When S(As) (next to 1 Ga and 3 In) in InGa2PAs2 (P3m1, no. 156) (5.56% S) is calculated with LDA, the calculated gap between the highest occupied and lowest unoccupied levels is 0.000 eV. We ran PBE on ScZn3 (P63/mmc, no. 194) and found that its unit-cell parameter a is 5.910 Å, its c is 4.394 Å, its mass per unit volume is 6.025 g cm⁻³, its nearest-neighbor distance averaged over all atoms is 2.758 Å and its min. internuclear distance is 2.734 Å. We ran WC on a (0 0 1)-oriented SrPtSi surface (P213, no. 198) (9.7 Å film) and found that its N(E) within ~0.2 eV of E_F is 0.510 states/eV per atom. When an atomically thin sheet of α-germanium(II) sulfide (1 layer) is calculated with LDA (remark: doubtful: it includes the strain energy of another functional's geometry), the enthalpy of formation is -0.2 eV per atom.